DFT results

Q: What does DFT-r2SCAN give for BiSbTe3 [#71] (remark: doubtful: it includes the strain energy of another functional's geometry)?
A: The energy of formation is -0.01 eV per atom.

Q: What does MACE-MPA-0 (machine-learned potential) give for ordered Hf0.5Ti0.5TaO4 [#6] (external pressure of 8 GPa)?
A: The volume is 11.5 Å³ per atom.

Q: What does DFT-PBEsol give for Ge5Si [#156]?
A: The volume is 22.4 Å³ per atom.

Task: estimate the DFT-r2SCAN result for barium manganese arsenide [#139] (remark: not the ground state).
Answer: net moment 1.35 μB per atom

Task: estimate the optB88-vdW result for rutile germania.
Answer: lowest optical phonon at the zone centre (negative if imaginary) 173.4 cm⁻¹

Task: estimate the DFT-r2SCAN result for CN2Nb2V [#156].
Answer: energy of formation -0.97 eV per atom

Q: What does DFT-PBEsol give for GaGeV6 [#200] (under biaxial strain of +2% in the (001) plane)?
A: The net moment is 0.00 μB per atom.

Q: What does r2SCAN+rVV10 give for AlB2N3 [#155]?
A: The volume is 9.9 Å³ per atom.

Q: What does revPBE give for nickel(II) oxide [#166] (remark: doubtful: the k-points may have missed a band edge, or a crossing of bands)?
A: The mean electron mass is 1.01 electron masses.

Task: estimate the DFT-PBE result for AlAuZn [#216].
Answer: bulk modulus 92 GPa

Q: What does PBE+U give for FeLi2Na3O4 [#31]?
A: The largest spin moment on one atom is 4.140 μB.

Task: estimate the rev-vdW-DF2 result for B3InN2P2 [#187].
Answer: density 3.246 g/cm³, mean distance to the nearest neighbour 1.866 Å, lattice constant a 3.232 Å and mean distance from the In site to its 3 nearest neighbours 1.866 Å

Q: What does DFT-PBE give for ordered Ba0.5Sr0.5TiO3 [#99] (+1.2% strain applied along the [100] axis)?
A: The volume is 12.8 Å³ per atom.

Q: What does PET-OMat-S (machine-learned potential) give for C5Cr4Ta [#166] (remark: without LO-TO splitting)?
A: The top optical phonon is 630 cm⁻¹.

Q: What does DFT-PBE give for goethite (FeHO2) ((010)-layered antiferromagnetic order)?
A: The computed smallest direct gap is 0.415 eV.

Q: What does DFT-PBE give for AlP2 [#191]?
A: The volume is 15.8 Å³ per atom.

Task: estimate the GW (G0W0 from LDA) result for InAlPAs [Pmm2] (at 1 GPa).
Answer: computed smallest direct gap 1.336 eV

Q: What does WC give for GaAl2As3 [P3m1]?
A: The computed band gap is 1.04 eV.

Q: What does DFT-PBE give for MoO9W2 [#164]?
A: The lattice constant a is 5.416 Å, the lattice constant c is 6.631 Å, the density is 5.990 g/cm³, the mean distance to the nearest neighbour is 1.912 Å, the shortest distance from W to its first shell of neighbours is 1.917 Å and the longest distance from W to its first shell of neighbours is 1.918 Å.

Q: What does LAK give for Ge [Cmcm]?
A: The computed band gap is 0.55 eV.

Task: estimate the DFT-PBE result for C7Si [#215].
Answer: Poisson's ratio (Hill average) 0.121, Vickers hardness (empirical estimate) 51.02 GPa, longitudinal speed of sound in a polycrystal 15.25 km/s, transverse speed of sound in a polycrystal 10.02 km/s and elastic Debye temperature 1715 K

Task: estimate the DFT-PBE result for Si2N2O [Cmc21] (-1.2% uniaxial strain along [010]) (remark: without LO-TO splitting).
Answer: top optical phonon 1038 cm⁻¹

Q: What does DFT-PBEsol give for HfO6Si2 [#21] (external pressure of 12 GPa)?
A: The mean electron mass is 0.63 electron masses.

Q: What does MACE-MPA-0 (machine-learned potential) give for Nb2P3Ta [#71]?
A: The lowest optical phonon at the zone centre (negative if imaginary) is -81.75 cm⁻¹.